{"formula": "Mo2Y2O7", "sg": "Fd-3m", "case": "+2% biaxial strain in (001), no Poisson relaxation", "xc": "MACE-MPA-0 (machine-learned potential)", "ΔE vs. the undeformed cell [meV/atom]": 11.69, "average in-plane stress (tensile positive) [GPa]": 6.962}
{"formula": "BaGe4O9", "sg": "P321", "case": "(11-20) biaxial strain, ε = +1.6%", "xc": "r2SCAN+rVV10", "ΔE vs. the undeformed cell [meV/atom]": 3.698, "average in-plane stress (tensile positive) [GPa]": 2.791}
{"formula": "Li4UO5", "sg": "I4/m", "case": "+0.75% biaxial strain in the (001) plane", "xc": "DFT-PBEsol", "ΔE vs. the undeformed cell [meV/atom]": 0.528, "average in-plane stress (tensile positive) [GPa]": 1.129}
{"formula": "SnGaFe4Os2", "sg": "Amm2", "case": "(010) biaxial strain, ε = +2.4%", "xc": "MACE-MPA-0 (machine-learned potential)", "ΔE vs. the undeformed cell [meV/atom]": 11.93, "average in-plane stress (tensile positive) [GPa]": 5.718}